Simulation summary

[r²SCAN+rVV10] BaZnBiAs (I4/mmm): magnetic moment per atom = 0.00 μ_B/atom
[r²SCAN+rVV10] O8RuTi3 (Immm): magnetic moment per atom = 0.00 μ_B/atom